At the PBE level, Ca3PSb (Pmm2) (-1.5% biaxial strain parallel to (010)) (remark: without LO-TO splitting) shows a highest zone-center phonon frequency of 267 cm⁻¹.
According to MACE-MPA-0 (machine-learned potential), LiAlIr4O8 (F-43m) (remark: without LO-TO splitting) has a highest zone-center phonon frequency of 576 cm⁻¹.
According to r2SCAN, a two-dimensional crystal of Al4TeSe2S (remark: without LO-TO splitting) has a highest zone-center phonon frequency of 460 cm⁻¹.
According to PET-OMAD-S (machine-learned potential), tetragonal PbTiO3 (remark: without LO-TO splitting) has a highest zone-center phonon frequency of 647 cm⁻¹. Experimentally, PbTiO3 (P4mm) has a highest zone-centre phonon of 794 cm⁻¹ (tetragonal, single crystal, A1(LO3) mode, Raman).
At the PET-OMat-S (machine-learned potential) level, SnCd3O4 (P3m1) (remark: without LO-TO splitting) shows a highest zone-center phonon frequency of 445 cm⁻¹.
According to PBE, Sc2ZnO4 (Fd-3m) (remark: without LO-TO splitting) has a highest zone-center phonon frequency of 603 cm⁻¹.
At the PBE level, HfGeO4 (P-4m2) (P = 3 GPa) (remark: without LO-TO splitting) shows a highest zone-center phonon frequency of 722 cm⁻¹.
According to MACE-MPA-0 (machine-learned potential), PtTe2 (P-3m1) (-0.5% biaxial strain parallel to (10-10)) (remark: without LO-TO splitting) has a highest zone-center phonon frequency of 161 cm⁻¹.
At the PBEsol level, MgHgS2 (R3m) (-3% biaxial strain in the (0001) plane) (remark: without LO-TO splitting) shows a highest zone-center phonon frequency of 349 cm⁻¹.
At the r2SCAN level, dolomite-type MgB2SnO6 (remark: without LO-TO splitting) shows a highest zone-center phonon frequency of 1247 cm⁻¹.
According to MACE-MPA-0+D3(BJ) (machine-learned potential), Hg3S2Se (C2) (remark: without LO-TO splitting) has a highest zone-center phonon frequency of 319 cm⁻¹.
At the SevenNet-0 (machine-learned potential) level, Hg2SSe (R-3m) (remark: without LO-TO splitting) shows a highest zone-center phonon frequency of 160 cm⁻¹.
At the SevenNet-0 (machine-learned potential) level, Ga5P2As2Sb (R3m) (remark: without LO-TO splitting) shows a highest zone-center phonon frequency of 336 cm⁻¹.
At the PET-OMat-S (machine-learned potential) level, GaInAsSb (Pmm2) (uniaxial [010] strain of -1%) (remark: without LO-TO splitting) shows a highest zone-center phonon frequency of 211 cm⁻¹.
According to MACE-MPA-0 (machine-learned potential), TaBiAs2O10 (Pm) (remark: without LO-TO splitting) has a highest zone-center phonon frequency of 823 cm⁻¹.
At the BLYP level, a two-dimensional crystal of MoS2 (under an in-plane biaxial strain of +2.4%) (remark: without LO-TO splitting) shows a highest zone-center phonon frequency of 421 cm⁻¹.